Simulation summary

With DFT (r2SCAN), we obtain for C1 Ge4 Pb4 Sn1 (R3m, rhombohedral) a density of 7.239 g/cm³, a mean distance to the nearest neighbour of 2.585 Å, a lattice constant a of 4.312 Å, a lattice constant c of 53.41 Å and a mean distance from the Pb site to its first shell of neighbours of 2.644 Å. With DFT-PBEsol, we obtain for In2 O6 Sc1 Y1 (R3, rhombohedral) a density of 5.941 g/cm³, a mean distance to the nearest neighbour of 2.112 Å, a lattice constant a of 5.505 Å, a lattice constant c of 14.68 Å and a mean distance from the In site to its 6 nearest neighbours of 2.203 Å.